Q: What does EAM (force field) give for Pt₂CoFe in I4/mmm?
A: The elastic tensor component C44 is 93.55 GPa, the Poisson's ratio (Voigt–Reuss–Hill average) is 0.376, the polycrystalline P-wave velocity is 4.321 km s⁻¹, the transverse wave speed cT in a polycrystalline solid is 1.924 km s⁻¹ and the θD^el is 276.0 K.

Q: What does PBEsol give for ordered AgCl₀.₅Br₀.₅ in I4̄2d?
A: The elastic tensor component C44 is 5.33 GPa and the Poisson's ratio (Voigt–Reuss–Hill average) is 0.461.